DFT results

Task: estimate the ωB97M-V//ωB97X-D3(BJ) result for the gas-phase dissociation Cr(CO)5(NCMe)⁻ (in loosely held pieces) → Cr(CO)5⁻ + MeCN (NCMe: acetonitrile) (remark: not checked against measurements; the ion may have a lower form).
Answer: dissociation energy at 0 K 0.37 eV

Task: estimate the ωB97M-V//ωB97X-D3(BJ) result for the gas-phase dissociation SbCl3(py)⁺ → SbCl3 + pyridine⁺ (py: pyridine) (remark: not checked against measurements).
Answer: dissociation energy at 0 K 0.99 eV

Task: estimate the ωB97M-V//ωB97X-D3(BJ) result for the gas-phase dissociation YH(NMe2)2⁻ → Y(NMe2)2 + H⁻ (remark: not checked against measurements).
Answer: dissociation energy at 0 K 2.74 eV

Task: estimate the ωB97M-V//ωB97X-D3(BJ) result for the gas-phase dissociation CoCp(NCMe)⁺ (rearranged) → CoCp⁺ + MeCN (NCMe: acetonitrile) (remark: not checked against measurements).
Answer: dissociation energy at 0 K 2.38 eV

Q: What does ωB97M-V//ωB97X-D3(BJ) give for the gas-phase dissociation Sn(OH)(iPr-amd)⁺ → Sn(OH) + iPr-amd⁺ (rearranged) (iPr-amd: N,N'-diisopropylacetamidinato) (remark: not checked against measurements)?
A: The dissociation energy at 0 K is 1.82 eV.

Task: estimate the ωB97M-V//ωB97X-D3(BJ) result for the gas-phase dissociation GaCp3⁺ (rearranged) → GaCp2 + Cp⁺ (remark: not checked against measurements).
Answer: dissociation energy at 0 K 3.31 eV

Task: estimate the ωB97M-V//ωB97X-D3(BJ) result for the gas-phase dissociation Sc(OEt)3⁻ → Sc(OEt)2⁻ + OEt (remark: not checked against measurements; a structure keeps a stray imaginary mode).
Answer: dissociation energy at 0 K 4.32 eV

Task: estimate the ωB97M-V//ωB97X-D3(BJ) result for the gas-phase dissociation Pt(NH2)(acac)⁻ → Pt(acac) + NH2⁻ (acac: acetylacetonato) (remark: not checked against measurements).
Answer: dissociation energy at 0 K 3.94 eV

Q: What does ωB97M-V//ωB97X-D3(BJ) give for the gas-phase dissociation Bi(NMe2)3⁺ → Bi(NMe2)2 + NMe2⁺ (rearranged) (remark: not checked against measurements)?
A: The dissociation energy at 0 K is 0.79 eV.

Q: What does ωB97M-V//ωB97X-D3(BJ) give for the gas-phase dissociation SbCl3(NHMe2)⁻ → SbCl2(NHMe2) + Cl⁻ (remark: not checked against measurements)?
A: The dissociation energy at 0 K is 1.50 eV.

Q: What does ωB97M-V//ωB97X-D3(BJ) give for the gas-phase dissociation SnF(hmds)⁻ → SnF⁻ + hmds (hmds: bis(trimethylsilyl)amido) (remark: not checked against measurements)?
A: The dissociation energy at 0 K is 3.58 eV.

Q: What does ωB97M-V//ωB97X-D3(BJ) give for the gas-phase dissociation TiF4(NCMe)⁻ (in loosely held pieces) → TiF3(NCMe)⁻ (rearranged) + F (NCMe: acetonitrile) (remark: not checked against measurements; the ion may have a lower form)?
A: The dissociation energy at 0 K is 5.17 eV.

Task: estimate the ωB97M-V//ωB97X-D3(BJ) result for the gas-phase dissociation Zr(GeH3)(NMe2)3⁺ → Zr(GeH3)(NMe2)2 + NMe2⁺ (rearranged) (remark: not checked against measurements).
Answer: dissociation energy at 0 K 2.42 eV

Task: estimate the ωB97M-V//ωB97X-D3(BJ) result for the gas-phase dissociation MgCp(OSiMe3)⁺ (rearranged) → MgCp + OSiMe3⁺ (rearranged) (remark: not checked against measurements).
Answer: dissociation energy at 0 K 2.45 eV

Task: estimate the ωB97M-V//ωB97X-D3(BJ) result for the gas-phase dissociation Mg(EtCp)(NH2)⁻ → Mg(EtCp)⁻ + NH2 (remark: not checked against measurements; the ion is at best metastable).
Answer: dissociation energy at 0 K 2.41 eV

Q: What does ωB97M-V//ωB97X-D3(BJ) give for the gas-phase dissociation SeH(NiPr2)⁻ (in loosely held pieces) → SeH + NiPr2⁻ (remark: not checked against measurements)?
A: The dissociation energy at 0 K is 1.79 eV.

Task: estimate the ωB97M-V//ωB97X-D3(BJ) result for the gas-phase dissociation ScH(NEtMe)2⁻ → ScH(NEtMe)⁻ (rearranged) + NEtMe (remark: not checked against measurements).
Answer: dissociation energy at 0 K 3.45 eV

Q: What does ωB97M-V//ωB97X-D3(BJ) give for the gas-phase dissociation SbH(tBu)2⁺ → Sb(tBu)2⁺ + H (remark: not checked against measurements)?
A: The dissociation energy at 0 K is 2.28 eV.

Q: What does ωB97M-V//ωB97X-D3(BJ) give for the gas-phase dissociation Zr(OMe)4(NHMe2)⁺ (in loosely held pieces) → Zr(OMe)3(NHMe2) + OCH3⁺ (rearranged) (remark: not checked against measurements; DFT may falsely share the charge between the ion's pieces)?
A: The dissociation energy at 0 K is 4.23 eV.

Task: estimate the ωB97M-V//ωB97X-D3(BJ) result for the gas-phase dissociation WO2(NEt2)2⁺ → WO(NEt2)2⁺ + O (remark: not checked against measurements).
Answer: dissociation energy at 0 K 5.36 eV

Task: estimate the ωB97M-V//ωB97X-D3(BJ) result for the gas-phase dissociation FeCp(SiH3)(CO)2⁻ → Fe(SiH3)(CO)2⁻ (rearranged) + Cp (remark: not checked against measurements; the double hybrid and the other functionals disagree; spin-contaminated).
Answer: dissociation energy at 0 K 2.79 eV

Task: estimate the ωB97M-V//ωB97X-D3(BJ) result for the gas-phase reaction La(NCO)₃⁻ → La(NCO)₂⁻ + NCO (remark: not checked against measurements).
Answer: dissociation energy at 0 K 5.41 eV

Task: estimate the ωB97M-V//ωB97X-D3(BJ) result for the gas-phase dissociation PdCl2(tmeda)⁺ → PdCl(tmeda)⁺ + Cl (tmeda: tetramethylethylenediamine) (remark: not checked against measurements).
Answer: dissociation energy at 0 K 1.56 eV

Q: What does ωB97M-V//ωB97X-D3(BJ) give for the gas-phase dissociation SnF(hmds)⁺ → SnF⁺ + hmds (hmds: bis(trimethylsilyl)amido) (remark: not checked against measurements)?
A: The dissociation energy at 0 K is 2.73 eV.